m-ZrO2, oxygen-site chlorine adjacent to zirconium-site niobium (Cl(O)–Nb(Zr)), charge 0, spin 1, on the O site with 3 Zr at a mean 2.09 Å, about C1 symmetry, nucleus: Zr with 6 O at 2.04 to 2.26 Å and 1 Cl at 2.62 Å, 3.6 Å from the atom with the most spin; DD-PBE0 on HSE06 geometries (remark: not checked against measurements); CQ(⁹¹Zr) -38.0 MHz